Calculations on the band of the O-H stretch of hydrogen-bonded OH bonded to two Al and Hf (2 modes per cell) at the reacting site after the step O-H* + Hf(MeCp)2Me(OMe) → O-Hf(MeCp)2(OMe)* + CH4 on hydroxylated α-Al2O3(0001), with 15.3 bridging OH per nm² (1.4 nm² cell) with DFT (PBEsol) (remark: such values missed their lab check in r2SCAN+rVV10; the product may have lower forms) yield a harmonic wavenumber (intensity-weighted mean) of 3246 cm-1. With HSE06 at r2SCAN's lattice, we obtain for a potassium–carbon defect pair (K$_{\mathrm{i}}$–C$_{\mathrm{O}}$) in alpha-quartz silicon dioxide in P3$_2$21 (charge 0, C1 symmetry, local vibrational mode: the highest of 2, in a phonon gap) (remark: its lab check passed, but had no case like this) a harmonic wavenumber of 994 cm-1. Calculations on boron in an interstitial position (B$_{\mathrm{i}}$) in monoclinic hafnia (charge +3, C1 symmetry, local vibrational mode: the 2nd highest of 3) with HSE06 at r2SCAN's lattice (remark: its lab check passed, but had no case like this; the structure may be metastable in r2SCAN) yield a harmonic wavenumber of 1028 cm-1. Calculations on a tantalum–carbon defect pair (Ta$_{\mathrm{Hf}}$–C$_{\mathrm{O}}$) in HZO in Pc (polar orthorhombic phase, Hf and Zr in alternate (001) planes, charge -1, at a 4-fold site of O, C1 symmetry, local vibrational mode: the only one, mainly a stretch of Ta-C) with PBEsol at r2SCAN's lattice (remark: its lab check passed, but had no case like this) yield a harmonic wavenumber of 893 cm-1. With DFT (PBEsol), we obtain for the band of the As-H stretch of AsH bonded to three Al (one mode per cell) at the reacting site after the step AsH2C(CH3)3(g) → AsHC(CH3)3* + H* (at two bonded surface atoms (bare Al and bare As)) on clean AlAs(110) (supercell cross-section 1.4 nm²) (remark: the product may have lower forms) a harmonic wavenumber of 2125 cm-1. With RPBE at r2SCAN's lattice, we obtain for a hydrogen–vacancy defect pair (H$_{\mathrm{i}}$–V$_{\mathrm{C}}$) in 4H-silicon carbide (4H polytype, charge +1, Cs symmetry, local vibrational mode: the only one, mainly a stretch of Si-H) (remark: may depend on the cell's size and k-points; rough, as the stretch pulls hard on its neighbours) a harmonic wavenumber of 1637 cm-1. With rev-vdW-DF2, we obtain for the band of the wag of NH2 bonded to Ga (mixed with the rock of NH2 bonded to Ga; the highest in wavenumber of 3 such; 6 modes per cell) on GaN(0001) with 0.75 ML NH$_2$ and 0.25 ML NH$_3$ on the top-layer Ga atoms (supercell cross-section 1.0 nm²) (remark: the slab has an unscreened polarization field) a harmonic wavenumber (intensity-weighted mean) of 763 cm-1. Calculations on a chlorine–antimony defect pair (Cl$_{\mathrm{i}}$–Sb$_{\mathrm{Si}}$) in silicon (charge 0, C1 symmetry, local vibrational mode: the only one) with PBEsol at r2SCAN's lattice (remark: may depend on the cell's size and k-points) yield a harmonic wavenumber of 519 cm-1. With HSE06 at r2SCAN's lattice, we obtain for a hydrogen–vacancy defect pair (H$_{\mathrm{i}}$–V$_{\mathrm{As}}$) in CuAu-I ordered InGaAs$_2$ (In and Ga in alternate (001) planes (the real alloy is mostly random), charge 0, Cs symmetry, local vibrational mode: the highest of 3, mainly a stretch of Ga-H) (remark: the structure may be metastable in r2SCAN) a harmonic wavenumber (64-site cell, one k-point) of 1836 cm-1. Calculations on the band of the twist of NH2 bonded to two Si (mixed with the Mo-N stretch of N bonded to Mo and Si; one mode per cell) at the reacting site after the step N-H* + MoCl5 → N-MoCl4* + HCl on β-Si$_3$N$_4$(0001) with NH$_2$ and NH coverages of 6.0 and 6.0 nm⁻² (supercell cross-section 1.5 nm²) with DFT (PBEsol) (remark: such values missed their lab check in r2SCAN+rVV10; the product may have lower forms) yield a harmonic wavenumber of 1111 cm-1. Calculations on gaseous CF3⁺ (singlet, cation of: trifluoromethyl radical) with ωB97X-D3(BJ) yield a harmonic wavenumber (mode 1 of 6 in ascending order) of 590 cm-1, a harmonic wavenumber (mode 2 of 6 in ascending order) of 590 cm-1, a harmonic wavenumber (mode 3 of 6 in ascending order) of 806 cm-1, a harmonic wavenumber (mode 4 of 6 in ascending order) of 1064 cm-1, a harmonic wavenumber (mode 5 of 6 in ascending order) of 1691 cm-1 and a harmonic wavenumber (mode 6 of 6 in ascending order) of 1692 cm-1. Calculations on gaseous WO2I⁺ (singlet, cation of: iododioxotungsten) with ωB97X-D3(BJ) yield a harmonic wavenumber (mode 1 of 6 in ascending order) of 190 cm-1, a harmonic wavenumber (mode 2 of 6 in ascending order) of 191 cm-1, a harmonic wavenumber (mode 3 of 6 in ascending order) of 268 cm-1, a harmonic wavenumber (mode 4 of 6 in ascending order) of 389 cm-1, a harmonic wavenumber (mode 5 of 6 in ascending order) of 1068 cm-1 and a harmonic wavenumber (mode 6 of 6 in ascending order) of 1125 cm-1. Calculations on a vacancy of S next to interstitial H in 2H-WS2 in P63/mmc (2H polytype, at the measured lattice, charge +1, C3v symmetry, local vibrational mode: the 2nd highest of 2, 2-fold degenerate) with RPBE yield a harmonic wavenumber of 823 cm-1. With r2SCAN+rVV10, we obtain for the band of the N-H stretch of NH bonded to Al and Mo (one mode per cell) at the reacting site after the step N-H* + MoO2Cl2 → N-MoO2Cl* + HCl on (10$\bar{1}$0) surface of AlN with one NH$_2$ group bonded to each outermost aluminum and one hydrogen atom to each outermost nitrogen (supercell cross-section 0.9 nm²) (remark: the product may have lower forms) a harmonic wavenumber of 3408 cm-1, an anharmonic wavenumber (Morse estimate) of 3248 cm-1 and a harmonic wavenumber with D in place of H of 2488 cm-1. Calculations on a boron atom occupying a silicon lattice site (B$_{\mathrm{Si}}$) in zircon-type hafnium orthosilicate (charge -1, D2d symmetry, local vibrational mode: the 2nd highest of 3, 2-fold degenerate, in a phonon gap) with r2SCAN meta-GGA (remark: its lab check passed, but had no case like this) yield a harmonic wavenumber of 784 cm-1 and a harmonic wavenumber (¹⁰B in place of ¹¹B at the defect's B) of 811 cm-1. Calculations on the band of the antisymmetric Ge-H stretch of GeH3 bonded to Ge (2 modes per cell) at the reacting site after the step GeH4(g) → GeH3* + H* (at two bonded surface atoms (bare Ge and bare Ge)) on (110)-oriented germanium with hydrogen surface termination outside the reaction site (supercell cross-section 1.4 nm²) with r2SCAN+rVV10 (remark: the product may have lower forms) yield a harmonic wavenumber (intensity-weighted mean) of 2134 cm-1, an anharmonic wavenumber (Morse estimate) of 2056 cm-1 and a harmonic wavenumber with D in place of H of 1521 cm-1.